First-principles data

Formula; Symmetry; Method; Formation energy [eV per atom]
In₄AlP₄Sb; Imm2; PET-OMAD-S (machine-learned potential); -0.21
CuAuZnSiSe4; I-4; HSE06 hybrid DFT; -0.44